Ru in P63/mmc, ordered alloy with Cd on 1 of 16 Ru sites, neutral Ru15Cd cell of symmetry P-6m2 | r2SCAN (remark: good to about 1 Å³) | ΔV per Cd atom vs. the undoped host: 5.1 Å³